Computed values

Pb3O4 in P42/mbc by PBEsol → electron effective mass m* 0.36 mₑ
Mn2STe in Pm, -0.75% uniaxial strain along [100] by PBEsol (remark: doubtful: the gap is so narrow that the bands may be inverted) → electron effective mass m* 2.37 mₑ
Bi3As5O12 in P1 by PBE+D3(BJ) → electron effective mass m* 1.40 mₑ
YScInN3 in I4mm, +1% biaxial strain parallel to (100) by r2SCAN (remark: doubtful) → electron effective mass m* 0.34 mₑ